Calculated properties

When orthorhombic Mg2HgZnTe4 [Pmm2] is calculated with N12, the average electron effective mass is 0.10 m_e. When YIn2Ga2N5 [Imm2] is calculated with BEEF-vdW, the average electron effective mass is 0.10 m_e. When PbMgSSe [R3m] is calculated with r2SCAN, the average electron effective mass is 0.30 m_e. We ran N12 on LiNbOsGe [F-43m] and found that its average electron effective mass is 0.35 m_e. When monoclinic K2SnZn2Te4 [C2/m] is calculated with r2SCAN+SOC (remark: doubtful), the average electron effective mass is 0.39 m_e. When orthorhombic Rb2K3AuO2Te [Pmm2] is calculated with r2SCAN (remark: doubtful), the average electron effective mass is 1.00 m_e. When tetragonal Ag2ZnPbSe4 [I-4] is calculated with HSE06, the average electron effective mass is 0.05 m_e. We ran TASK on orthorhombic KNa2CdH5 [Immm] and found that its average electron effective mass is 0.42 m_e. We ran PBEsol on tetragonal Cu2CdTiS4 [I-42m] and found that its average electron effective mass is 0.82 m_e. We ran optB88-vdW on In3GaTeSe3 [Pm] and found that its average electron effective mass is 0.25 m_e. We ran OFR2 on Sr2CaTe3 [P-3m1] and found that its average electron effective mass is 0.36 m_e. When monoclinic Na2CdGeTe2Se2 [C2] is calculated with r2SCAN, the average electron effective mass is 0.18 m_e. We ran r2SCAN on tetragonal CdZnSi2Sb4 [I-4] (remark: doubtful) and found that its average electron effective mass is 0.05 m_e. We ran rev-vdW-DF2 on orthorhombic TlIn3Br4 [Cmmm] (remark: doubtful) and found that its average electron effective mass is 0.28 m_e. When Mo4TeSSe6 [Cm] is calculated with GFN1-xTB (tight binding) (remark: doubtful: it relaxed to a cell whose proportions differ from the given one's by over 8%), the average electron effective mass is 0.92 m_e. When monoclinic HfZrPt2S8 [C2/m] is calculated with vdW-DF (remark: doubtful), the average electron effective mass is 0.57 m_e.